First-principles data

formula  symmetry  system  theory  mean atomic volume [Å³ per atom]
NaRb₂N  C2, No. 5  -  WC  29.4
ordered CdGe₀.₅Si₀.₅N₂  I4̄, No. 82  -  PBEsol  12.3
CuC₂N₂Te₂  P1̄, No. 2  -  HSE06+D3(BJ)  19.7
MgZr3N  Pmmm  -1.2% biaxial strain in the (100) plane  PET-OMAD-S (machine-learned potential)  18.1
MgY3C  Pm-3m  -  HISS+SOC  24.9
ordered Sn₁.₅Ge₁.₅Pb₂  R3m, No. 160  -  HSE06  33.7
ordered In₀.₈Al₀.₂P  I4̄m2, No. 119  -  MACE-MPA-0+D3(BJ) (machine-learned potential)  24.7
Mg₂Cd₄S₃Se₃  P3m1, No. 156  under 4.5 GPa  r²SCAN-L  24.4